First-principles data

With DFT-r2SCAN, we obtain for a symmetric Σ7 (321)[-111] tilt grain boundary in NiAl (CsCl structure) decorated with Ti on Al sites (1.09 solutes per nm² of boundary) a shortest Ti-Ni distance of 2.44 Å, a shortest Ti-Al distance of 2.73 Å, a Bader charge of the Ti solute of 1.41 e and an expansion normal to the boundary, relative to the clean one of 0.01 Å.